{"formula": "VCr2AlB4", "sg": "Pmmm", "xc": "PBEsol+DMFT", "largest lasting moment of a d shell in the paramagnet [μB]": 0.230, "largest instantaneous moment of a d shell [μB]": 1.885}
{"formula": "tetragonal Hg₂SnSiAs₄", "sg": "I4̄", "case": "(100) face, film thickness 9.0 Å", "xc": "PBEsol", "ionization energy [eV]": 4.95}
{"formula": "V2CdCl6", "sg": "C2/m", "case": "sheet, 2 layers", "xc": "HSE06", "remark": "not the ground state", "largest spin moment on one atom [μB]": 2.647}
{"formula": "hexagonal Zr₄AlC₂Sb", "sg": "P6̄m2", "case": "Va(C)⁰, 32-atom supercell, elemental reference states", "xc": "PET-MAD-S 1.6 (machine-learned potential)", "defect formation energy [eV]": 3.32}